DFT results

LDA gives the B1 Ni6 Sc2 (111) surface in Fm-3m (13.0 Å slab) a DOS within ~0.2 eV of EF of 0.444 states/eV per atom.